Computed values

At the PW91 level, PbS2Zn in R-3m, No. 166 (at 2 GPa) shows a volume of 20.7 Å³ per atom. At the vdW-DF-cx level, AgCu2In in P3m1 shows a volume of 16.0 Å³ per atom. At the MACE-MPA-0 (machine-learned potential) level, KO6Pb2Sc in Amm2, No. 38 shows a volume of 15.8 Å³ per atom. At the PBE level, Ba2HfO6Zr in P4/mmm, No. 123 (at 8 GPa) shows a volume of 14.4 Å³ per atom.